First-principles data

r2SCAN on HSE06 geometries gives a vacancy–Si defect pair (V(N)–Si(B)) in BN [F-43m] (charge -1, spin 1/2, about C1 symmetry, nucleus: B with 4 N at 1.54 to 1.57 Å, 2.48 Å from the atom with the most spin) a ¹¹B quadrupolar coupling constant CQ of -0.14 MHz and a ∫(ρ↑ − ρ↓) dV over the atom's Voronoi cell of 0.015 electrons.